Simulation summary

Within HSE, SiC in #62 is found to have a computed least direct gap of 3.23 eV. When SiC (3C, F-43m) is measured, the smallest direct gap is 5.8 eV (X5v-X1c critical point transition, assigned with band calculation, reflectivity).
Within RPBE, the (001) BiTa2Ti surface in #129 (slab: large) is found to have an adsorption energy of H by RPBE of 0.77 eV.
Within optB86b-vdW, BiO4N in #73 is found to have a computed band gap of 2.43 eV.
Within r²SCAN, the (10-1) AlMn surface in #2 is found to have a work function of 4.31 eV.